[DFT-PBEsol] WTi2Ru5 (Fmm2), same cell size and shape as WMo2Ru5 (remark: doubtful): λe-ph = 1.660, electron mean free path at 300 K = 1.294 nm
[DFT-PBEsol] LuNi (Pm-3m): λe-ph = 0.253, electron mean free path at 300 K = 10.23 nm
[DFT-r2SCAN] MoW2 (Cmme): λe-ph = 0.317, electron mean free path at 300 K = 15.33 nm
[DFT-r2SCAN] ScAu4In (Cmmm), same cell size and shape as YAu4In: λe-ph = 0.459, electron mean free path at 300 K = 6.896 nm
[DFT-r2SCAN] dihafnium nitride (Pnnm): λe-ph = 0.407, electron mean free path at 300 K = 5.904 nm
[DFT-r2SCAN] ScPdAg (Cmcm), same cell size and shape as ScPdZn: λe-ph = 0.342, electron mean free path at 300 K = 7.542 nm
[DFT-PBEsol] ZrTiW4 (F-43m): λe-ph = 0.226, electron mean free path at 300 K = 14.08 nm
[DFT-PBEsol] Ta3W (Cmcm), same cell size and shape as V3W: λe-ph = 0.480, electron mean free path at 300 K = 9.866 nm
[DFT-r2SCAN] ScZn2 (Fd-3m): λe-ph = 0.428, electron mean free path at 300 K = 4.375 nm
[DFT-r2SCAN] Ba4Cu (Pm-3m) (remark: doubtful): λe-ph = 0.193, electron mean free path at 300 K = 7.727 nm
[DFT-PBEsol] Nb2CN (Pmma): λe-ph = 0.528, electron mean free path at 300 K = 5.327 nm
[DFT-r2SCAN] CoNiCuAl3 (P3m1), ε_biax = -1.6% in the (11-20) plane: λe-ph = 0.198, electron mean free path at 300 K = 20.51 nm
[DFT-PBEsol] MgRh2Zn (Fm-3m), same cell size and shape as MgRh2Si: λe-ph = 0.231, electron mean free path at 300 K = 13.86 nm
[DFT-r2SCAN] TaW3CN3 (Pmm2): λe-ph = 0.803, electron mean free path at 300 K = 4.415 nm
[DFT-r2SCAN] lutetium monosilicide (Cmcm): λe-ph = 0.272, electron mean free path at 300 K = 9.279 nm
[DFT-PBEsol] Au (Fm-3m), +3% uniaxial strain along [110], other dimensions held: λe-ph = 0.197, electron mean free path at 300 K = 30.75 nm [experiment: unstrained Au (Fm-3m): electron–phonon coupling constant 0.13 (femtosecond pump-probe reflectivity)]
[DFT-PBEsol] W3Ag (Pm-3m): λe-ph = 0.458, electron mean free path at 300 K = 7.222 nm
[DFT-PBEsol] Cu3Ge (Pm-3m): λe-ph = 0.320, electron mean free path at 300 K = 12.82 nm
[DFT-r2SCAN] PtAgCu2 (P2/m): λe-ph = 0.147, electron mean free path at 300 K = 27.97 nm
[DFT-r2SCAN] ZrTaNb2N4 (Pmm2): λe-ph = 0.436, electron mean free path at 300 K = 4.971 nm
[DFT-PBEsol] FeB-type lanthanum monosilicide (Pnma): λe-ph = 0.483, electron mean free path at 300 K = 3.130 nm
[DFT-PBEsol] Ni2Au (Fd-3m): λe-ph = 0.166, electron mean free path at 300 K = 9.787 nm
[DFT-r2SCAN] Mg7Sn (Fm-3m): λe-ph = 0.396, electron mean free path at 300 K = 12.62 nm
[DFT-r2SCAN] HfNbMo2 (Fm-3m): λe-ph = 0.761, electron mean free path at 300 K = 4.707 nm
[DFT-PBEsol] PtCu3 (Pm-3m): λe-ph = 0.128, electron mean free path at 300 K = 28.64 nm
[DFT-r2SCAN] LaYPtCu (Amm2), same cell size and shape as LaYPtPd: λe-ph = 0.569, electron mean free path at 300 K = 4.171 nm
[DFT-PBEsol] MgTi3N (Pm-3m): λe-ph = 0.275, electron mean free path at 300 K = 4.847 nm
[DFT-PBEsol] BaSrMg (F-43m) (remark: doubtful: two programs disagree under PBEsol): λe-ph = 0.473
[DFT-PBEsol] HfNb2TaC4 (Pmmm), on the lattice of TiNb2TaC4: λe-ph = 0.614, electron mean free path at 300 K = 5.838 nm
[DFT-r2SCAN] HfTiCN (P2/m): λe-ph = 0.507, electron mean free path at 300 K = 6.486 nm
[DFT-r2SCAN] CaMgAgGa (F-43m): λe-ph = 0.673, electron mean free path at 300 K = 5.618 nm
[DFT-PBEsol] RuRhAl2 (Fm-3m), on the lattice of RuNiAl2: λe-ph = 0.106, electron mean free path at 300 K = 45.16 nm